Simulation summary

formula; symmetry; lab value; functional; result
orthorhombic calcium stannate; -; a = 3.93 Å (E2_1 (perovskite type), on the paper's own axes); r²SCAN; "a-axis length 5.684 Å; unit cell dimension b 7.894 Å; cell length c 5.513 Å"
Sc5Hf3N8; R-3m; -; r²SCAN; "a-axis length 6.371 Å; cell length c 15.61 Å"